Calculated properties

Crystal & Case & Method & Remark & Binding energy to the surface (negative if bound) [eV] \\
\hline
ZnEt2 adsorbed on chlorinated monoclinic HfO2(-111), with 2.3 terminal Cl and 6.9 bridging Cl per nm² & coverage 0.76 per nm², intact & RPBE-D3//r²SCAN+rVV10 & not checked against measurements & -0.53 \\
HF on hydroxyl-covered β-Ga2O3(010), terminal OH density 5.8 nm⁻², bridging OH density 5.8 nm⁻² & not dissociated, surface concentration 0.73E14 cm-2 & RPBE-D3//r²SCAN+rVV10 & not checked against measurements; at best metastable, as a reacted form is lower in r2SCAN+rVV10 & -0.69 \\